Simulation summary

Q: What does binary-encounter-Bethe (BEB) theory on Hartree-Fock orbitals with an ωB97M-V threshold give for gaseous IrHF2 (name: difluorohydridoiridium) (remark: not checked against measurements; Hartree-Fock's electronic state may differ from DFT's)?
A: The k_ion (Maxwellian electrons, kBT = 2 eV) is 6.3e-17 m³/s, the k_ion (Maxwellian electrons, kBT = 3 eV) is 6.6e-16 m³/s, the k_ion (Maxwellian electrons, kBT = 5 eV) is 5.5e-15 m³/s and the k_ion (Maxwellian electrons, kBT = 10 eV) is 3.6e-14 m³/s.

Task: estimate the RPA+rSE@PBEsol//r²SCAN+rVV10 result for RuO4 on fully dehydroxylated α-quartz SiO2(0001), closed by siloxane bridges (not dissociated, surface concentration 0.70E14 cm-2) (remark: not checked against measurements).
Answer: Ead (negative values indicate attraction to the surface) -0.33 eV